DFT results

compound, space group, method, remark, E_f [eV per atom]
Ta3NbP4, "C2, no. 5", DFT-PBE, -, -1.0
Heusler TiCu2Al, -, DFT (LDA), -, -0.3
VW3N4, P-6m2, DFT (LDA), doubtful: it includes the strain energy of another functional's geometry, -0.8
TiVSi2, "P4/mmm, no. 123", DFT-r2SCAN, -, -0.2